{"formula": "BaCaHf2O6", "sg": "P4/mmm", "xc": "r2SCAN", "remark": "doubtful", "hole mass (harmonic mean over directions) [m_e]": 1.308}